DFT results

CrRuO4 (#65) | r²SCANh | density 5.97 g cm⁻³ | signed distance to the hull of all other phases (positive above) 13 meV/atom
YCoGe (Pnma) | r2SCAN | cell volume per atom 17.9 Å3/atom
Ti2W2C3 (#166) | r2SCAN | formation energy from the elements -0.62 eV per atom
Pb3MnO4 (P63/m) | r²SCAN+U+rVV10 | cell volume per atom 20.4 Å3/atom
ScVF6 (#225) | r²SCAN+U | density 2.83 g cm⁻³ | signed distance to the hull of all other phases (positive above) 6 meV/atom
CaMnO2 (#122) | r2SCAN | largest altermagnetic splitting between spin-up and spin-down bands 0.04 eV | average altermagnetic spin splitting 0.007 eV | E(lowest non-altermagnetic order) − E(lowest altermagnetic order) 35.9 meV per magnetic atom
LaBiO2 (#66) | r²SCAN+rVV10 | net magnetic moment μ 0.00 μB per atom
VIrBe2 (#225) | r2SCAN | cell volume per atom 11.0 Å3/atom
Ga2V4S7 (#160) | r2SCAN | theoretical band gap 0.64 eV
Sc3WN5 (#119) | r2SCAN | net magnetic moment μ 0.00 μB per atom
Mn4CoGa3 (#229) | r2SCAN | maximum local magnetic moment 3.60 μB | magnetisation μ0M 1.70 T | absolute DOS spin polarization at EF 32 %
Er(OH)Se (#14) | r²SCAN+rVV10 | density 7.11 g cm⁻³ | signed distance to the hull of all other phases (positive above) -4 meV/atom
TlBiO4 (#14) | r2SCAN | cell volume per atom 14.2 Å3/atom
SrZr2O5 (Fddd) | r2SCAN | formation energy from the elements -3.63 eV per atom
Ti5W3In2 (#47) | r2SCAN | density 9.86 g cm⁻³ | signed distance to the hull of all other phases (positive above) 41 meV/atom | E_coh 5.36 eV per atom | DOS at EF 0.69 per eV per atom
CrVSiO4F (#15) | HSE06 | theoretical band gap 0.00 eV
Ba5Mn3Os2O15 (#166) | r²SCAN+U | modulus of rigidity (G) 54 GPa | E 139 GPa
LaNbF7 (#14) | r²SCAN+rVV10 | cell volume per atom 13.2 Å3/atom
NaNbN2 (R-3m) | HSE06 | theoretical band gap 1.97 eV
CuHgF7 (C2/c) | the RPA on formation and cohesion (on r²SCAN's orbitals) | RPA energy of formation ΔEf -1.00 eV per atom | cohesive energy in the random-phase approximation 1.97 eV per atom
CaAlSi4N7 (#186) | HSE06 | theoretical direct gap Eg^dir 3.57 eV
Cu4OSe (#36) | r²SCAN+rVV10 | theoretical direct gap Eg^dir 0.55 eV
Ta2RuSi (P42/n) | r2SCAN | density 13.05 g cm⁻³ | signed distance to the hull of all other phases (positive above) 51 meV/atom | E_coh 7.28 eV per atom | DOS at EF 0.47 per eV per atom
CsTi3Bi3 (Immm) | r2SCAN (remark: the magnetic order is undecided) | net magnetic moment μ 0.57 μB per atom